Within rev-vdW-DF2, beta-SnF2 (P212121) (+1% uniaxial strain along [100]) is found to have a longest distance from Sn to its first shell of neighbours of 2.373 Å and a mean transverse strain of -0.238 %.
Within DFT (PBE), ordered Sn0.75Ge0.25O2 (No. 65) (uniaxial strain ∥ [001]: -3%) is found to have a longest distance from Sn to its first shell of neighbours of 2.122 Å and a mean transverse strain of 1.121 %.
Within DFT (PBEsol), Pb4SnTe5 (C2/m) (-0.5% biaxial strain in the (100) plane) is found to have a longest distance from Sn to its first shell of neighbours of 3.156 Å and a strain normal to the (100) plane of 0.469 %.
Within DFT (r2SCAN), GePb3C3Sn (No. 25) (uniaxial strain ∥ [100]: -2.25%) is found to have a longest distance from Sn to its first shell of neighbours of 2.234 Å and a mean transverse strain of 0.639 %.
the Cu-Ni-Sn compound Cu5NiSn2 (No. 25) (uniaxial strain ∥ [010]: -0.8%) was studied in DFT (PBE), where its longest distance from Sn to its first shell of neighbours equals 2.816 Å and its mean transverse strain equals 0.260 %.
Within PBE+D3(BJ), ordered Sn0.5Ge0.5F4 (No. 12) (uniaxial strain ∥ [010]: -1%) is found to have a longest distance from Sn to its first shell of neighbours of 2.085 Å and a mean transverse strain of 0.057 %.
SnSi2 (tin silicide) (No. 12) (uniaxial strain ∥ [001]: +1%) was studied in DFT (PBEsol), where its longest distance from Sn to its first shell of neighbours equals 2.764 Å and its mean transverse strain equals -0.282 %.
Within DFT (PBEsol), copper cobalt tin selenide (No. 42) is found to have a longest distance from Sn to its first shell of neighbours of 2.636 Å.
Within DFT (PBEsol), ordered Sn0.7Si0.3 (No. 44) (+2% biaxial strain parallel to (001)) is found to have a longest distance from Sn to its first shell of neighbours of 3.145 Å and a strain normal to the (001) plane of -2.330 %.
Within DFT (PBE), CuSn4 (Ccce) (-3% biaxial strain in the (010) plane) is found to have a longest distance from Sn to its first shell of neighbours of 3.421 Å and a strain normal to the (010) plane of 2.821 %.
Sn2CSi5 (No. 35) (1 GPa) was studied in DFT (r2SCAN), where its longest distance from Sn to its first shell of neighbours equals 2.537 Å and its change in volume equals -1.077 %.
Within DFT (PBE), the Ag-Cu-Ni-Sn compound AgCu3Ni2Sn2 (No. 38) (-3% biaxial strain parallel to (010)) is found to have a longest distance from Sn to its first shell of neighbours of 3.040 Å and a strain normal to the (010) plane of 5.936 %.
ZnSnO2 (zinc tin oxide) (No. 25) (4 GPa) was studied in PBE+D3(BJ), where its longest distance from Sn to its first shell of neighbours equals 2.256 Å and its change in volume equals -11.30 %.
HfSnO4 (Cmmm) (+2% uniaxial strain along [100]) was studied in DFT (PBE), where its longest distance from Sn to its first shell of neighbours equals 2.143 Å and its mean transverse strain equals -0.267 %.
Within DFT (PBEsol), Pb2ZrSnO6 (lead zirconium tin oxide) (No. 38) (+2% biaxial strain parallel to (001)) is found to have a longest distance from Sn to its first shell of neighbours of 2.119 Å and a strain normal to the (001) plane of -1.457 %.
ordered Sn0.5Ge0.5N (No. 46) was studied in DFT (PBEsol), where its longest distance from Sn to its first shell of neighbours equals 2.252 Å.